Si substituting for C (next to 2 Ti and 4 Zr) in ZrTi2C3 (I4/mmm) (1 in 15) was studied in PBEsol, where its D(E) averaged from about 0.4 eV below to about 0.4 eV above EF equals 0.177 states/eV per atom.